DFT results

## Ni2B (Pnma), (001) surface, 9.3 Å film
DFT (PBEsol) results
electron work function: 5.0 eV

## orthorhombic ordered GeS<sub>0.5</sub>Se<sub>0.5</sub> (No. 26), ultrathin sheet, 2-layer stack
PBE0@PBE results
remark: doubtful
electron affinity χ: 3.0 eV

## monoclinic SbAlTe<sub>3</sub> (No. 11), (010) slab, 4.0 Å slab
DFT-LDA results
electron affinity χ: 4.1 eV

## Cd₅SSeTe₃ (Cm), (010) surface, slab thickness = 6.7 Å
DFT (PBEsol) results
electron affinity χ: 3.9 eV